First-principles data

Compound	Symmetry	System	Method	Remark	Theoretical smallest direct gap from G₀W₀, neglecting the electron–hole interaction [eV]
BaTb2O4	Pnma	-	G₀W₀@r2SCAN	4f levels left out	5.36
Sr2Si5N8	Pmn21	-	G₀W₀@r2SCAN	-	5.13
PtGeS	Pca21	-	G₀W₀@r2SCAN	-	2.04
LiSi2N3	Cmc21	-	G₀W₀@r2SCAN	-	7.89
MgZnSnO4	P4122	gap: G0W0	G₀W₀@r2SCAN	-	4.95
Mg4Ta6O19	I23	-	G₀W₀@r2SCAN	-	4.93
pyrite-type MgTe2	Pa-3	-	G₀W₀@r2SCAN	-	2.17
SrSnGeO5	P-1	gap: G0W0	G₀W₀@r2SCAN	-	5.30
Sm2H4Se	R-3m	-	G₀W₀@r2SCAN	4f levels left out	2.84
Hf3SnO8	P1	gap: G0W0	G₀W₀@r2SCAN	-	5.84
ZrGe2O6	P-31m	-	G₀W₀@r2SCAN	-	6.14
wurtzite-derived beryllium silicon nitride	-	-	G₀W₀@r2SCAN	-	7.58
magnesium zirconate	R-3	gap: G0W0	G₀W₀@r2SCAN	-	7.02
SmMg2H7	P41212	-	G₀W₀@r2SCAN	4f levels left out	4.39
Sm(OH)3	P63/m	-	G₀W₀@r2SCAN	4f levels left out	6.67
Ba2MgGe2O7	P-421m	-	G₀W₀@r2SCAN	-	6.74
apatite-type Sr5(AsO4)3F	-	gap: G0W0	G₀W₀@r2SCAN	-	7.40
schiavinatoite (NbBO4)	-	-	G₀W₀@r2SCAN	-	4.40